Computed values

With HSEsol, we obtain for oxygen replacing nitrogen (O_N) (site 2 of 4) in Ti₂ZrN₃ (P3̄m1) (on 1 of 24 sublattice sites) a density of states within about 0.4 eV of the Fermi level of 0.308 states/eV per atom.

With PBEsol, we obtain for L12 Ni₃Ge a density of states within about 0.4 eV of the Fermi level of 0.683 states/eV per atom.